{"compound": "monoclinic Rb2HOCl", "space_group": "P2_1/m, No. 11", "method": "SevenNet-0 (machine-learned potential)", "formation energy [eV atom⁻¹]": -1.61}
{"compound": "Hf4RhCu", "space_group": "P4/mmm", "method": "PBEsol", "formation energy [eV atom⁻¹]": -0.37}
{"compound": "rhombohedral SrCaO2", "space_group": "R-3m, No. 166", "method": "r2SCAN", "formation energy [eV atom⁻¹]": -3.07}
{"compound": "hexagonal Nb4InSiC2", "space_group": "P-6m2, No. 187", "method": "MACE-MPA-0 (machine-learned potential)", "formation energy [eV atom⁻¹]": -0.52}
{"compound": "orthorhombic TaWMo2", "space_group": "Cmmm, No. 65", "method": "optB86b-vdW", "remark": "doubtful: it includes the strain energy of another functional's geometry", "formation energy [eV atom⁻¹]": -0.07}
{"compound": "rhombohedral SnHg2ZnTe4", "space_group": "R3m, No. 160", "method": "r2SCAN", "formation energy [eV atom⁻¹]": -0.20}
{"compound": "NaLa2TaS3O3", "space_group": "Pc", "method": "PBEsol", "formation energy [eV atom⁻¹]": -2.37}
{"compound": "SrGa4Se7", "space_group": "C2/c", "method": "HSE06", "remark": "doubtful: it includes the strain energy of another functional's geometry", "formation energy [eV atom⁻¹]": -0.94}
{"compound": "cubic LiIrGa2", "space_group": "Fm-3m, No. 225", "method": "PET-OMAD-S (machine-learned potential)", "formation energy [eV atom⁻¹]": -0.50}
{"compound": "PbHOBr", "space_group": "P63mc", "method": "PBEsol", "formation energy [eV atom⁻¹]": -1.10}
{"compound": "orthorhombic Mg2Cd4S5Se", "space_group": "Pmm2, No. 25", "method": "HSE06", "formation energy [eV atom⁻¹]": -0.93}
{"compound": "tetragonal GaB4As4Sb", "space_group": "I-4, No. 82", "method": "r2SCAN", "formation energy [eV atom⁻¹]": -0.01}
{"compound": "orthorhombic CdAlNO", "space_group": "Pmc2_1, No. 26", "method": "r2SCAN+D3(BJ)-ATM", "formation energy [eV atom⁻¹]": -1.50}
{"compound": "orthorhombic W3VC4", "space_group": "Cmm2, No. 35", "method": "PET-MAD-S 1.6 (machine-learned potential)", "formation energy [eV atom⁻¹]": -0.29}
{"compound": "CaZrPbO5", "space_group": "P-1", "method": "r2SCAN", "formation energy [eV atom⁻¹]": -2.55}
{"compound": "rhombohedral HgBe3S3Se", "space_group": "R3m, No. 160", "method": "PBEsol", "formation energy [eV atom⁻¹]": -0.73}
{"compound": "trigonal Co5IrNi3", "space_group": "P31m, No. 157", "method": "PBEsol", "formation energy [eV atom⁻¹]": 0.02}
{"compound": "BaLaCu2Bi2", "space_group": "P-3m1", "method": "revTPSS", "remark": "doubtful: it includes the strain energy of another functional's geometry", "formation energy [eV atom⁻¹]": -0.55}
{"compound": "orthorhombic CdTiO3", "space_group": "Cmc2_1, No. 36", "method": "PBEsol", "formation energy [eV atom⁻¹]": -2.23, "experiment": "CdTiO3 (α): formation enthalpy -294.42 kcal/mol, or -2.5535 eV/atom (298 K)"}
{"compound": "monoclinic InAl3Sb4", "space_group": "Cm, No. 8", "method": "r2SCAN+D4", "formation energy [eV atom⁻¹]": -0.22}
{"compound": "monoclinic ScLaO3", "space_group": "C2/c, No. 15", "method": "r2SCAN", "formation energy [eV atom⁻¹]": -3.83}
{"compound": "hexagonal Mo2P3", "space_group": "P-6m2, No. 187", "method": "rev-vdW-DF2", "formation energy [eV atom⁻¹]": -0.58}
{"compound": "tetragonal Cd2ZnS2Te", "space_group": "I-4m2, No. 119", "method": "SevenNet-l3i5 (machine-learned potential)", "formation energy [eV atom⁻¹]": -0.58}
{"compound": "orthorhombic TiGaSi", "space_group": "Cmcm, No. 63", "method": "optPBE-vdW", "formation energy [eV atom⁻¹]": -0.44}